First-principles data

non-crystalline InGaZnO4, In atom (bonded to 5 O; 2.96 Å from the defect) at interstitial H (charge -1; as H on metal; nearest metals Zn at 1.7 Å, Zn at 1.7 Å, Ga at 2.2 Å, In at 2.8 Å and In at 3.0 Å) by r²SCAN (remark: such values missed their lab check, which had only other elements; a learned potential made the glass; usually not the lowest form at this charge) => indium-115 quadrupolar coupling C_Q 172 MHz, EFG asymmetry parameter η 0.75